{"formula": "AuMgTa2", "sg": "Pmmm", "xc": "MACE-MPA-0 (machine-learned potential)", "remark": "without LO-TO splitting", "highest zone-center phonon [cm-1]": 265}